Simulation summary

crystal	space group	system	method	remark	result
gas-phase reaction Ta2Cl10 → 2 TaCl5	-	-	PBE0-D3(BJ)	not checked against measurements	ΔH_diss at 298 K 58.1 kJ/mol; molar reaction entropy at 298 K, 1 bar 186 J/(mol K)
an O vacancy near the interface of Al2O3 on Al0.25Ga0.75N(0001)	-	3.2 Å into the amorphous Al2O3 from interface 2, the N face, (000-1), of Al0.25Ga0.75N against Al2O3, at a site bonded to 3 Al, Fermi level at the VBM of Al0.25Ga0.75N, against O2 molecules	r²SCAN	one site in one model; includes a wider rearrangement of the stack; not converged with the cell's size; a lower structure may be missing; not checked against measurements	E^f (q = +2) 1.74 eV
InGaZnO₄ in the amorphous phase	-	In atom (with a share of the trapped electrons; neighbours O at 2.12, 2.13, 2.21 and 2.27 Å; nearest metal In at 2.83 Å; 1.78 Å from the defect) at an O vacancy holding one H (charge -1; as H on metal; the missing O was bonded to 3 In and 1 Ga; nearest metals In at 1.6 Å, In at 1.8 Å, In at 2.2 Å, Zn at 3.5 Å and Ga at 3.6 Å)	HSE06 ΔSCF on r2SCAN geometries	not checked against measurements; a learned potential made the glass; metals trap two of the electrons, and in HSE06 such forms are almost never as stable as charge +1; without the cell's charged background, about 0.2 eV higher per unit of positive charge	E_B(In 3d) − ⟨E_B(In 3d, defect-free film)⟩ -0.13 eV
neutral Mg atom interacting with a neutral Cl atom in vacuum	-	lowest-energy state found, classical scattering from the repulsive branch, Mg incident on Cl at rest, as a function of laboratory energy	scalar-relativistic r2SCAN	not checked against measurements	nuclear stopping cross section per target atom at a projectile energy of 169 eV 233 eV Å²; nuclear stopping cross section per target atom at a projectile energy of 506 eV 363 eV Å²; nuclear stopping cross section per target atom at a projectile energy of 1686 eV 558 eV Å²; nuclear stopping cross section per target atom at a projectile energy of 5057 eV 671 eV Å²
baddeleyite-type hafnium(IV) oxide	-	Va_O–Al_Hf complex, charge +1, on the O site with 3 Hf at 2.04 to 2.14 Å, atom: Hf with 6 O at 2.02 to 2.20 Å, 2.3 Å from the defect	r2SCAN ΔSCF	such values missed their lab check, which had only other elements; the frozen core may make Hf's shifts 10 to 20% too large	E_B(Hf 4f) − E_B(Hf 4f, perfect crystal) 0.44 eV; initial-state component of the hafnium 4f XPS chemical shift, referenced to the defect-free host 0.44 eV; final-state contribution to the Hf 4f core-level shift relative to the perfect crystal 0.00 eV
the reaction Hf(NH2)Cl4* → Hf(NH2)Cl3* + Cl* on Hf/N-terminated HfN(100)	-	-	optB88-vdW//rev-vdW-DF2	the same calculation in rev-vdW-DF2 missed its lab check; the program warned about an electronic state	activation energy from the adsorbed reactant 0.67 eV
3C-SiC	F-43m	interstitial N, in its lowest form at each charge	r²SCAN	the spin is unsure; not checked against measurements	lowest principal value of the elastic dipole tensor for q = +1, E_F = E_VBM (positive = expansive) 5.8 eV; second-largest principal value of the elastic dipole tensor P_ij at q = +1 with the Fermi level at the valence band edge (positive sign for expansion) 14.3 eV; elastic dipole tensor, max. principal value (q = +1, E_F at VBM, > 0 for expansion) 25.1 eV
Cl-terminated Si(111) with one Cl per top-layer Si atom	-	etch step (*Si)3SiCl + HCl(g) → (*Si)2SiCl2 + *SiH (HCl breaking the Si-Si back bond), 1.15 nm² surface cell	rev-vdW-DF2//r2SCAN+rVV10	not checked against measurements	adsorption energy of the reactant in the initial state, negative when bound -0.14 eV
amorphous Ga-Zn oxide (Ga:Zn = 5:1)	-	O atom (bonded to 3 Ga; 2.81 Å from the defect) at interstitial H (charge -1; as H on metal; nearest metals Ga at 1.5 Å, Ga at 1.8 Å, Ga at 3.0 Å, Ga at 3.1 Å and Ga at 3.2 Å)	HSE06 on r2SCAN geometries	such values missed their lab check; a learned potential made the glass; usually not the lowest form at this charge	¹⁷O quadrupolar coupling constant C_Q 4.83 MHz
Ru (0001), bare	-	hexafluoroacetylacetone (enol) adsorbed, 10 Pa gas pressure, 1.01 nm² cell	transition-state theory on r2SCAN+rVV10	-	log10 of the equilibrium site occupancy (fraction of sites) by the intact molecule at 250 °C, neglecting reactions 0.0
nitrogen vacancy near the Si₄O₅N₂/Si(001) interface	-	site in the amorphous Si₄O₅N₂ film, 1.9 Å off interface 2, CN = 3 (Si)	TASK	one site in one model; shallow levels aren't counted; the defect moves or rebonds away from this site	stable defect charge state q from VBM to CBM of Si 1 e
amorphous Si₃N₄ surface with 4.3 NH₂ nm⁻² and 4.3 NH nm⁻²	-	reaction N-H* + Hf(MeCp)2Me(OMe) → N-Hf(MeCp)2Me* + MeOH (Hf(MeCp)2Me(OMe) = methoxo(methyl)bis(methylcyclopentadienyl)hafnium) at a full inhibitor layer of acetic acid (bound by AcOH + NH2* → C2H3O2* + NH3; 4.3 per nm²), 1.16 nm² supercell	r2SCAN+rVV10	a spectator ligand has slipped on or left its metal; one patch of a glass that a learned potential made; the slab has a lower form	Bader charge on the reacting N atom in the transition state -2.17 e; Bader charge on the reacting H atom in the transition state 0.59 e; Bader charge on the reacting Hf atom in the transition state 2.41 e; Bader charge on the reacting O atom in the transition state -1.23 e
gas-phase reaction SeMeI → SeMe + I	-	-	a collision-limit estimate on r2SCAN-D4//PBE0-D3(BJ)	not checked against measurements; spin-orbit coupling is treated only roughly	upper bound on log10(k∞/s⁻¹) at 200 °C -3.3; upper bound on log10(k∞/s⁻¹) at 300 °C -0.1; upper bound on log10(k∞/s⁻¹) at 400 °C 2.3
non-crystalline In–Ga–Zn oxide with [In]:[Ga]:[Zn] = 1:1:4	-	Zn atom (bonded to 4 O; 3.23 Å from the defect) at interstitial H (charge +1; as a hydroxyl; nearest metals Ga at 2.5 Å, Zn at 2.5 Å, Zn at 2.6 Å, Zn at 2.7 Å and In at 2.8 Å)	LAK on r2SCAN geometries	such values missed their lab check; a learned potential made the glass	⁶⁷Zn C_Q -21.1 MHz
orthorhombic V₃GeC	Cmcm, No. 63	at the r2SCAN equilibrium geometry, lattice constants ordered a < c < b	r2SCAN + Boltzmann transport with a constant mean free path	not checked against measurements	[ρ(B) − ρ(0)]/ρ(0) (orbital, B ⊥ J, mean of three axes, Bλ = 100 T nm) 2.3 %; [ρ(B) − ρ(0)]/ρ(0) (orbital, B ⊥ J, mean of three axes, Bλ = 1000 T nm) 50 %; orbital contribution to the longitudinal magnetoresistance at Bλ = 100 T nm, averaged over x, y and z 0.87 %; orbital contribution to the longitudinal magnetoresistance at Bλ = 1000 T nm, averaged over x, y and z 16 %
AlCl surface species on an Al₃Ta(110) slab with aluminum termination	-	-	RPBE//rev-vdW-DF2	the same calculation in rev-vdW-DF2 missed its lab check on binding energies; some starts fell apart, so it may be short-lived	adsorption free energy in the harmonic approximation at 200 °C and 10 Pa 0.02 eV; adsorption free energy in the harmonic approximation at 300 °C and 10 Pa 0.25 eV; adsorption free energy in the harmonic approximation at 400 °C and 10 Pa 0.48 eV